Task: estimate the RPBE result for a single W adatom at a B step (with a triangular microfacet) of Pt(111) (remark: the same calculation in r2SCAN+rVV10 missed its lab check on barriers; the adatom is metastable, as it's lower once it enters or rearranges the surface).
Answer: terrace hopping barrier, upper terrace 0.315 eV, energy barrier for an adatom at the upper step edge to hop down to the lower terrace 1.248 eV and excess energy of the hop-down transition state over the terrace-hop transition state 0.981 eV

Q: What does RPBE + Boltzmann transport with electron-phonon scattering give for InTe (Fm-3m) (remark: the same calculation in r2SCAN missed its lab check on Hall coefficients for a constant mean free path; without dispersion, so weakly bound layers or chains may lie too far apart; the phonons aren't converged)?
A: The ordinary low-field Hall coefficient R_H at 295 K (negative for electrons) is -4.09 ×10⁻¹⁰ m³/C and the phonon-limited Hall mobility μ_H at 295 K is 11 cm²/Vs.

Q: What does DFT (r2SCAN) give for an O atom (bonded to 1 In and 2 Ga; 3.84 Å from the defect) at interstitial H (charge -1; as H on metal; nearest metals In at 1.8 Å, In at 2.0 Å, Ga at 2.8 Å, In at 3.1 Å and Zn at 3.2 Å) in amorphous In-Ga-Zn oxide (In:Ga:Zn = 2:2:1) (remark: such values missed their lab check; a learned potential made the glass; usually not the lowest form at this charge)?
A: The C_Q(¹⁷O) is 4.99 MHz and the asymmetry parameter of the nuclear quadrupole interaction is 0.26.

Task: estimate the r²SCAN with a full core hole result for an O atom (neighbours Ga at 1.85 Å (which has 4 O), In at 2.13 Å (5 O), In at 2.14 Å (5 O)) in amorphous InGaZnO4 of low density (4.75 g/cm³) (defect-free, quenched sample 1, 1 eV broadening, energy scale calibrated to ZnO's measured peak) (remark: such values missed their lab check; a learned potential made the glass).
Answer: O K-edge onset energy (σ = 0.25 Mb) 531.71 eV, normalized first moment of the O K-edge XAS spectrum over 528–548 eV 538.48 eV, position of the 1st of 3 absorption peaks at the O K edge 533.9 eV, energy of the 2nd of 3 peaks in the O K-edge XANES 535.4 eV and O K-edge XANES peak position (peak 3 of 3) 541.3 eV

Task: estimate the r²SCAN+rVV10 result for the reaction O-H* + HfCp(OMe)3 → O-Hf(OMe)3* + CpH (HfCp(OMe)3 = (cyclopentadienyl)trimethoxohafnium) on amorphous HfO2 with 6.7 OH per nm² (1.19 nm² cell) (remark: one patch of a glass that a learned potential made).
Answer: final-state (FS) bond length of the new Hf–O bond 1.96 Å

Task: estimate the scalar-relativistic PBE0 result for an isolated Sc⁰–Se⁰ atom pair (lowest electronic state found, relative to the separate atoms) (remark: not checked against measurements).
Answer: pair interaction energy at an interatomic distance of 1.2 Å 49.11 eV, pair interaction energy at an interatomic distance of 1.3 Å 32.11 eV, pair interaction energy at an interatomic distance of 1.4 Å 20.64 eV, pair interaction energy at an interatomic distance of 1.5 Å 12.20 eV, pair interaction energy at an interatomic distance of 1.6 Å 6.290 eV and pair interaction energy at an interatomic distance of 1.8 Å -0.543 eV

Task: estimate the a collision-limit estimate on ωB97M-V//PBE0-D3(BJ) result for the gas-phase reaction Hf(NiPr2)(OMe)3 → Hf(OMe)3 + NiPr2 (remark: not checked against measurements).
Answer: log10 of the upper-bound first-order rate constant (s⁻¹) in the high-pressure limit at 200 °C -19.9, log10 of the upper-bound first-order rate constant (s⁻¹) in the high-pressure limit at 300 °C -12.6 and log10 of the upper-bound first-order rate constant (s⁻¹) in the high-pressure limit at 400 °C -7.5

Task: estimate the RPBE//rev-vdW-DF2 result for Mo(CH2CHCH2)(CO)* dissociation into Mo(CO)* and CH2CHCH2* on Mo(321) (remark: this method puts whole depositions too far uphill).
Answer: reaction energy relative to isolated adsorbed species, without coadsorbate interactions 0.15 eV

Q: What does r²SCAN+rVV10 give for Zr(NMe2)4 adsorbed on a free monolayer of MoS2 (coverage 0.72 per nm², intact) (remark: not checked against measurements)?
A: The adsorbate binding energy E_b (more negative = stronger binding) is -0.84 eV.

Q: What does r²SCAN+rVV10//rev-vdW-DF2 give for the surface reaction Al(C2H5)(CH3)_ads → Al(C2H5)_ads + CH3_ads on Al3Ta(110), Al termination (remark: this method puts whole depositions too far uphill)?
A: The reaction energy relative to isolated adsorbed species, without coadsorbate interactions is 0.34 eV.

Q: What does PBEsol on HSE06 geometries give for a N monovacancy in β-silicon nitride (charge 0, spin 1/2, on the N site with 3 Si at a mean 1.73 Å, about Cs symmetry, nucleus: N with 3 Si at 1.73 to 1.74 Å, 1.74 Å from the atom with the most spin, mean of 2 alike)?
A: The isotropic ¹⁴N hfcc is 16.6 MHz, the dipolar hyperfine coupling T of ¹⁴N (A∥ = A_iso + 2T) is 2.12 MHz, the ¹⁴N NQCC is -2.12 MHz and the spin density integrated over the atom's Voronoi cell is 0.045 electrons.

Task: estimate the r²SCAN + transition-state theory with a kT/h prefactor result for vacant O site near the boundary between non-crystalline Al2O3 and non-crystalline InGaZn4O7 (0.2 Å into the amorphous Al2O3 from interface 1, total charge +1, reaction: H in the O vacancy → the vacancy + H on a nearby anion) (remark: one path at one site in one model; may include a change elsewhere in the stack; not checked against measurements).
Answer: common logarithm of the forward rate coefficient in s⁻¹, with zero-point correction, at 125 °C -1.7, common logarithm of the forward rate coefficient in s⁻¹, with zero-point correction, at 400 °C 4.5, zero-point-corrected log10 of the reverse reaction rate in s⁻¹ at 125 °C -0.2 and zero-point-corrected log10 of the reverse reaction rate in s⁻¹ at 400 °C 5.4